Calculated properties

crystal & symmetry & case & theory & remark & result \\
\hline
reaction RuF* → Ru* + F* on Ru(0001) precovered with 9.8 NH per nm² & - & A = 1.02 nm² & r2SCAN+rVV10//rev-vdW-DF2 & this method puts whole depositions too far uphill; the layer rearranges into a higher form than its reference, and a lower one may exist & ΔE of reaction with adsorbates at infinite separation 0.82 eV \\
a shorted capacitor of tetragonal (P4mm) PbTiO3 (001) between Pd(001) electrodes & - & 16 cation planes thick, ending in TiO2 below and PbO above, fcc Pd strained to fit the film, abrupt single-domain model, polarized away from the top interface & r2SCAN+rVV10 & not checked against measurements; carriers spilled into the film in r2SCAN+rVV10, so barriers and fields reflect a pinned band edge, not the interface & mid-film out-of-plane polarization as a fraction of the bulk value 55 % \\
the gas-phase dissociation SnBr3I⁺ → SnBr3 + I⁺ & - & - & ωB97M-V//ωB97X-D3(BJ) & not checked against measurements & D(0 K) 2.83 eV \\
zinc-blende InAs & F-43m & Si on In's site, charge +1, no free-carrier scattering, 1e20 defects/cm³ & PBEsol (partly with r2SCAN force constants) + T-matrix and Boltzmann transport & the same calculation in r2SCAN missed its lab check on dopants that give free carriers; the host's gap nearly or wholly closes in this functional & phonon thermal conductivity at room temperature with the defect's mass mismatch but unchanged force constants 16.9 W/(m·K) \\
bare W(110) & - & reaction Mo(CO)6 → Mo(CO)6* (between the inhibitors) at a full inhibitor layer of bis(dimethylamino)dimethylsilane (bound by SiMe2(NMe2)2 → SiC4H12N* + C2H6N*; 1.3 per nm²), 1.48 nm² cell & r2SCAN+rVV10 & not checked against measurements; the inhibitors move aside, over an unknown barrier & ΔE, separated reactants → adsorbed products -3.32 eV \\
polar o-phase (Pca21) ZrO2 (101) film with 12 layers of metal ions and vacuum on both sides & - & c-axis polarization, per 37 Å² cell: 1 extra OH⁻ on the positive side, 1 extra H⁺ on the negative side & LDA on r2SCAN+rVV10 geometries & not checked against measurements; sensitive to the arrangement of H & vacuum level offset ΔE_vac (positive polar face minus negative polar face) 0.13 eV \\
SiO2 on strained Si0.75Ge0.25(001) lattice-matched in plane to Si & - & Si atom (bonded to 3 O at 1.63 to 1.65 Å and 1 Si at 2.47 Å; 1.4 Å from the defect's centre; 5.9 Å into the amorphous SiO2 from the interface) at an O vacancy (charge 0; 5.6 Å into the amorphous SiO2 from the interface) in a stack & r2SCAN ΔSCF on HSE06 geometries & atoms' shifts narrowly missed their lab check; one small model of the interface; the alloy is an ordered stand-in; the frozen core made Si's shifts 12% too large in test molecules & Si 2p CLS vs. the same atom with the defect absent -0.63 eV \\
MoO2Cl2* on Si-terminated Mo3Si(110) & - & - & rev-vdW-DF2 & - & ΔZPE of adsorption 0.02 eV; adsorbate net charge from Bader charge analysis -2.79 e; work function change upon adsorption at one adsorbate per 1.35 nm² 0.48 eV; upper end of the adsorbate's harmonic vibrational spectrum 626 1/cm \\
SiC & F-43m & shifted antiphase boundary on (110), after sliding sideways from the ideal structure & HSE06 on r2SCAN geometries & not checked against measurements & planar fault energy 1685 mJ/m² \\
O2 adsorbed on Ir(111), with a quarter layer of O in fcc hollows (2×2) & - & coverage 0.98 per nm², intact & r2SCAN+rVV10 & - & Q_Bader(adsorbate), net -0.76 e; work function shift upon adsorption 0.21 eV; absolute net spin population of the adsorbate from Hirshfeld analysis 0.00 μB \\
Si(100)-(2×1), with one H on each dimer atom, carrying the product of Si-H* + RuCpEt(CO)2 → Si-RuEt(CO)2* + CpH & - & reaction RuEt(CO)2* + H2 → RuH(CO)2* + C2H6 (with further changes of bonds), surface cell area 1.18 nm², p = 10 Pa & transition-state theory on HSE06-D3(BJ)//r2SCAN+rVV10 & not checked against measurements; a lower path may exist; other bonds change too & common logarithm of the rate coefficient for the reverse process (per second) at 250 °C 4.7 \\
perovskite-phase KNbO3 & - & pseudomorphic (001) layer, in-plane strain εxx = εyy = -3%, P4mm, pseudocubic axes b ≥ a, one domain, constant-strain conditions at 0 K & DFT-LDA & the same calculation in r2SCAN+rVV10 missed its lab check; the cell is polar, so this may be a frozen ferroelectric's response & out-of-plane dielectric constant between fields of ±1 MV/cm 14.2; field-induced polarization perpendicular to the film at 1 MV/cm, for the stiffer field polarity 1.17 μC cm⁻²; stored energy density U (E = 1 MV/cm, out of plane, stiffer polarity) 0.58 J/cm³ \\
otherwise clean Si(001)-2×1, with its top layer of Ge & - & reaction AsH* → As* + H* (decomposition of an adsorbed fragment; the group's H moves to a surface Ge atom that is two bonds from its site) bridging the two atoms of one dimer (Ge and Ge), 2.36 nm² cell & r2SCAN+rVV10 & - & change in the supercell dipole moment along the outward surface normal from the pre-reaction surface to the TS -0.11 e Å; Hirshfeld charge Q_Hirsh (reacting Ge, TS) 0.01 e; Hirshfeld charge Q_Hirsh (reacting As, TS) -0.04 e; Hirshfeld charge Q_Hirsh (reacting H, TS) -0.06 e; change in the cell's outward dipole (with the products adsorbed, from the surface before the step) -0.09 e Å \\
α-quartz SiO2(10-10) with 7.6 vicinal silanols per nm² & - & etch step (*O)3Si(OH) + HF(g) + NH3(g) → (*O)2SiF(OH) + *OH + NH3(g) (HF breaking the Si-O back bond, with NH3 as the proton's relay), in-plane cell area of 1.31 nm² & transition-state theory on HSE06-D3(BJ)//r2SCAN+rVV10 & r2SCAN+rVV10 missed its lab check on barriers; the products lie above the transition state & log10 of the rate constant in s⁻¹ for reaction from the adsorbed state at 25 °C -14.6; log10 of the rate constant in s⁻¹ for reaction from the adsorbed state at 250 °C -3.2; log10 of the rate constant in s⁻¹ for reaction from the adsorbed state at 600 °C 2.9 \\
SiCl3OCH(CH3)2 adsorbed on Si/Ti-terminated C54-TiSi2(131) (axes a < b < c) & - & - & r2SCAN+rVV10//rev-vdW-DF2 & the same calculation in rev-vdW-DF2 missed its lab check & chemisorption or physisorption energy (negative if bound) -1.27 eV; ΔE_form against gas-phase CH4, H2O, SiH4, HCl and H2 -2.48 eV \\
rutile cell of 8 TiO2 formula units in which 1 Zn and 2 Sb occupy Ti sites & - & lowest-energy atomic arrangement found, Imm2 after optimization at zero stress, referred to ideal rutile axes a ≤ b & DFT-LDA & not checked against measurements; the cell is polar, so this may be a frozen ferroelectric's response; undoped rutile TiO2 comes out much too soft; includes local shifts around the defects & polarization estimated from nominal ionic charges 4.7 μC cm⁻² \\